Calculated properties

We ran r2SCAN+rVV10 on Ir2Tb2Li [Immm, no. 71] and found that its energy of formation is -0.7 eV/atom.

When CoPbGeO4 [P63, no. 173] is calculated with r2SCAN+U, the bulk modulus is 44 GPa.

When CdAl22SiSb24 [P-42m] is calculated with r2SCAN+rVV10, the energy of formation is -0.2 eV/atom.

When InBiP2S6 [R3, no. 146] is calculated with r2SCAN, the density is 3.60 g/cm³, the energy above competing phases is 100 meV/atom and the cohesive energy is 3.27 eV/atom.

When TiGaCdLaO6 [Pc, no. 7] (start: r²SCAN) is calculated with GW (G0W0 from r2SCAN), the calculated band gap is 5.0 eV.

When AlZnNOF6 [C2/m, no. 12] is calculated with r2SCAN, the density is 3.12 g/cm³, the energy above competing phases is -1 meV/atom and the cohesive energy is 4.26 eV/atom.

We ran r2SCAN on Fe4YCsAs4 [P4/mmm, no. 123] and found that its net moment is 0.0 μB/atom.

When BeTiSi [P63/mmc, no. 194] is calculated with r2SCAN, the energy of formation is -0.6 eV/atom.

We ran r2SCAN on Cu3In2GaSe6 [C2] and found that its shear modulus is 26 GPa and its Young's modulus is 68 GPa.

When Zr2RbN3 [P-3m1, no. 164] is calculated with HSE06, the volume is 15 Å³/atom.

We ran r2SCAN on Ti4SiC3 [P63/mmc, no. 194] and found that its logarithmic mean energy of the phonons that couple is 30.3 meV, its London penetration depth without defects in r2SCAN is 62 nm, its coherence length without defects in r2SCAN is 210 nm, its spread of the superconducting gap over the Fermi surface in r2SCAN is 83 % and its product of λ and the phonons' mean square energy in r2SCAN is 810 meV².

When CaCs2GeCl6 [Fm-3m, no. 225] is calculated with r2SCAN+rVV10, the volume is 30 Å³/atom.

When Zr3HfMgY2Li2N8 [P3m1, no. 156] is calculated with r2SCAN, the logarithmic mean energy of the phonons that couple in r2SCAN is 37.0 meV, the London penetration depth without defects in r2SCAN is 64 nm, the coherence length without defects in r2SCAN is 1473 nm and the product of λ and the phonons' mean square energy in r2SCAN is 753 meV².

When TiNiK2O4 [Pca21, no. 29] is calculated with r2SCAN+U (remark: the magnetic order is undecided), the largest atomic moment is 1.65 μB, the magnetisation is 0.00 T and the lead of parallel spins over the best other order is -1 meV per magnetic atom.

When MoTi2Si [Ama2, no. 40] is calculated with r2SCAN, the bulk modulus is 174 GPa.

When Ti3CdN [Pm-3m] (no spin) is calculated with r2SCAN, the volume is 14 Å³/atom.

We ran r2SCAN on the (110) surface of CuBTe2 [I-42d] and found that its surface energy is 0.3 J/m2.

When MoRu3B4 [P-6m2] is calculated with r2SCAN, the volume is 10 Å³/atom.

When the (101) surface of Cs4K2Ti2O7 [P21/c] is calculated with r2SCAN, the surface energy is 0.2 J/m2.

We ran HSE06 on In2TlCsTe4 [C2/c, no. 15] and found that its calculated band gap is 1.9 eV.

We ran HSE06 on half-Heusler PbPdZr [F-43m, no. 216] and found that its calculated least direct gap is 1.39 eV.

When yttrium arsenate [P21/c, no. 14] is calculated with r2SCAN, quasi-harmonic to first order, the mean linear thermal expansion at 300 K by r2SCAN is 6.8 10⁻⁶/K, the mean linear thermal expansion from 300 to 1000 K by r2SCAN is 8.0 10⁻⁶/K, the mean Grüneisen parameter at 300 K by r2SCAN is 0.98 and the thermal pressure coefficient at 300 K by r2SCAN is 2.40 MPa/K.

When Be5O5H [Cm, no. 8] is calculated with r2SCAN, the density is 2.68 g/cm³, the energy above competing phases is 143 meV/atom and the cohesive energy is 5.79 eV/atom.

We ran r2SCAN on Ti12ZnMgLi2N16 [P4/mmm, no. 123] and found that its density is 5.03 g/cm³, its energy above competing phases is 51 meV/atom, its cohesive energy is 6.00 eV/atom and its states at Fermi level is 0.15 per eV per atom.

We ran r2SCAN+rVV10 on WBiO4F [P21/c, no. 14] and found that its net moment is 0.0 μB/atom.

When the (11-20) surface of ZnAu4Sr [P-6m2, no. 187] is calculated with r2SCAN, the surface energy is 0.8 J/m2.

When Zn3Si2P6H4 [I-42d, no. 122] is calculated with r2SCANh, the energy of formation is -0.3 eV/atom.

We ran r2SCAN on In2Ba4Se5 [R-3m, no. 166] and found that its volume is 35 Å³/atom.

We ran r2SCAN on NiCrSb2 [P-3m1, no. 164] and found that its shear modulus is 49 GPa and its Young's modulus is 125 GPa.

When the (001) surface of Cd3Cs2Te4 [Ibam, no. 72] is calculated with r2SCAN+rVV10, the surface energy is 0.3 J/m2.

We ran HSE06 on chalcopyrite CuBSe2 [I-42d, no. 122] and found that its net moment is 0.0 μB/atom.

When IrNa3B [P4/nmm, no. 129] is calculated with r2SCAN, the width of the hyperbolic range of photon energy is 0.00 eV, the chroma C* is 23, the lightness L* is 78, the redness a* is 2, the yellowness b* is 23 and the least plasma energy over polarisations is 1.34 eV.